zinc-blende magnesium selenide, +2.4% (001) biaxial strain by r2SCAN meta-GGA => energy relative to the unstrained structure 4.132 meV/atom, average in-plane stress (tensile positive) 1.029 GPa